First-principles data

1. SiO2 layer on the 4H-SiC(1-100) surface, C atom (bonded to 1 H at 1.10 Å and 3 Si at 1.89 Å; bonded to the added H; 3.0 Å into the 4H-SiC from the interface) at interstitial H (charge +1; 2.1 Å into the 4H-SiC from the interface) in a stack: hybrid DFT (HSE06) (remark: one small model of the interface) q_IAO(C) in the ground state -0.90 e